Simulation summary

- ordered YGa₁.₅Al₀.₅ (Cm, no. 8): r2SCAN Y 4d partial density of states at the Fermi level per eV per Y atom 0.92, Ga 4s partial density of states at the Fermi level per eV per Ga atom 0.025, Ga 4p partial density of states at the Fermi level per eV per Ga atom 0.24, Al 3p partial density of states at the Fermi level per eV per Al atom 0.23
- LuCo₅P₃ (Pnma, no. 62): r2SCAN density of states at the Fermi level 0.30 per eV per atom
- C₄H₅N₃ (C2/c, no. 15): r²SCAN+rVV10 number of electrons in occupied 2p states per C atom 2.5, band center ε_2p − E_VBM of occupied C states -5.67 eV, number of electrons in occupied 1s states per H atom 0.6, band center ε_1s − E_VBM of occupied H states -6.80 eV, number of electrons in occupied 2p states per N atom 3.7, band center ε_2p − E_VBM of occupied N states -4.67 eV
- HfZrSbAs (P-3m1): r2SCAN real part of the dielectric function at 633 nm 4.3, Im(ε) at 633 nm 16